Simulation summary

DFT-r2SCAN run on CrNiP [Pnma, No. 62] (remark: not the ground state) finished: density of states within about 0.4 eV of the Fermi level = 0.264 states/eV per atom, spin polarisation near the Fermi level = 34.41 %, largest spin moment on one atom = 2.967 μB
DFT-r2SCAN run on Hg3Zn5S5Se3 [P3m1, No. 156], neutral Se vacancy (VSe) (next to 4 Zn), vs. pure elements, 48 atoms/cell finished: formation energy = 3.9 eV
DFT-PBEsol run on Nb3Cr [Fm-3m] finished: density of states within about 0.4 eV of the Fermi level = 1.274 states/eV per atom
DFT-PBEsol run on Mn4RuCo3 [Pmmm, No. 47], Ir dopant on a Ru site (IrRu), substitution level 1/4 finished: density of states within about 0.4 eV of the Fermi level = 0.876 states/eV per atom, spin polarisation near the Fermi level = 70.40 %, net spin moment of the cell = 60.9 μB, largest spin moment on one atom = 2.763 μB
DFT-HSE06 run on InGaPSb [P-4m2, No. 115], As dopant on a Sb site (AsSb) (next to 4 Ga), substitution level 1/8 finished: calculated widest gap near the Fermi level = 0.465 eV, calculated gap between filled and empty levels = 0.465 eV
DFT-r2SCAN run on Cd3Hg2S5 [Imm2, No. 44] finished: mean electron effective mass = 0.09 electron masses
BEEF-vdW run on Sr4Ag [R-3m, No. 166], Au dopant on an Ag site (AuAg), substitution level 1/7 (remark: doubtful: it includes the strain energy of another functional's geometry) finished: substitution energy = -1.2 eV
DFT-r2SCAN run on CdSn3Te4 [P4/mmm, No. 123], (110) face, film thickness 15.5 Å finished: mean distance to the nearest neighbour = 3.016 Å, distance between the film's outermost nuclei = 12.63 Å, shortest distance between two atoms = 2.943 Å
DFT-r2SCAN run on Rb2NaIrBr6 [P-3m1, No. 164] finished: mean electron effective mass = 1.01 electron masses
DFT-HSE06 run on ScIrSn [P-62m, No. 189] finished: density of states within about 0.2 eV of the Fermi level = 0.394 states/eV per atom
DFT (LDA) run on PbN2S2 [P2_12_12_1, No. 19], neutral N vacancy (VN) (1-fold site), vs. pure elements, 40 atoms/cell (remark: doubtful: it includes the strain energy of another functional's geometry) finished: formation energy = 0.7 eV
DFT-PBEsol run on Zn2GaNO2 [Cmc2_1, No. 36], Pb dopant on a Ga site (PbGa), substitution level 1/6 (remark: doubtful) finished: net spin moment of the cell = 0.481 μB, largest spin moment on one atom = 0.087 μB
DFT-PBEsol run on Ti5VAlC3 [R3m, No. 160] (remark: doubtful: the cell's symmetry or starting geometry may have kept it from a lower structure) finished: density of states within about 0.4 eV of the Fermi level = 0.619 states/eV per atom, spin polarisation near the Fermi level = 5.41 %, largest spin moment on one atom = 0.379 μB
DFT-r2SCAN run on SrBe2P2 [I4/mmm], (100) surface, 9.1 Å film finished: electron affinity = 3.7 eV
PET-MAD-S 1.6 (machine-learned potential) run on KRhSe2 [P-3m1, No. 164], (10-10) face, film thickness 9.9 Å finished: surface energy = 0.5 J/m²
DFT-r2SCAN run on YPdAl5 [P4/mmm], neutral H interstitial, 28-atom cell finished: density of states within about 0.4 eV of the Fermi level = 0.260 states/eV per atom